{"formula": "MoPd₅Cu₄", "sg": "P4/mmm", "xc": "r²SCAN", "unscreened plasma energy of the conduction electrons [eV]": 5.38, "smallest eigenvalue of the unscreened plasma frequency tensor [eV]": 4.40, "Q_LSP (−ε′/ε″) at 633 nm": 0.35, "solar absorptance of an opaque sample [%]": 32, "luminous transmittance of a 10 nm thick film [%]": 21, "hyperbolic bandwidth [eV]": 0.00}
{"formula": "ordered ScRu₂Ga₀.₅Al₀.₅", "sg": "P4/mmm", "xc": "r²SCAN", "elastic stiffness C11 [GPa]": 281, "elastic stiffness C12 [GPa]": 128, "elastic stiffness C13 [GPa]": 134, "elastic stiffness C33 [GPa]": 275, "elastic stiffness C44 [GPa]": 76.4, "elastic stiffness C66 [GPa]": 69.9}